Calculated properties

## clean TiN(100), reaction RuO4 → RuO3* + O* at a full inhibitor layer of diethyl sulfide (bound by Et2S → C2H5S* + C2H5*; 2.2 per nm²), less one molecule per cell,, 1.78 nm² surface unit cell
rev-vdW-DF2//r²SCAN+rVV10 results
remark: not checked against measurements; other bonds change too
energy change of reaction from isolated reactants to adsorbed products: -6.65 eV

## SiO2(101) (α-cristobalite, 4.9 surface Cl/nm²), reaction Cl* + HfCp(NMe2)3 → NMe2* + Hf(C5H5)Cl(NMe2)2 (HfCp(NMe2)3 = (cyclopentadienyl)tris(dimethylamido)hafnium), 1.63 nm² surface unit cell
ωB97M-V//r²SCAN+rVV10 results
remark: not checked against measurements
energy change of reaction from isolated reactants to adsorbed products: -1.68 eV
overall energy change of reaction from isolated reactants to isolated products: -1.15 eV
byproduct desorption energy, E_des: 0.53 eV

## bare copper(111), reaction TiBr4 → TiBr3* + Br* at a full inhibitor layer of aniline (bound by aniline → C6H6N* + ½ H2; 5.4 per nm²), 1.48 nm² surface unit cell
rev-vdW-DF2//r²SCAN+rVV10 results
remark: not checked against measurements; a surface atom is drawn up, over an unknown barrier; includes a rearrangement of the surface; the inhibitors move aside, over an unknown barrier
energy change of reaction from isolated reactants to adsorbed products: 0.29 eV

## Ru(0001) surface with a full monolayer of hydrogen adsorbed at fcc sites, reaction Ru(dmbd)(CO)3 → Ru(dmbd)(CO)2* + CO* (Ru(dmbd)(CO)3 = tricarbonyl(2,3-dimethylbutadiene)ruthenium), 1.01 nm² surface unit cell
RPBE//r²SCAN+rVV10 results
remark: not checked against measurements
energy change of reaction from isolated reactants to adsorbed products: 1.65 eV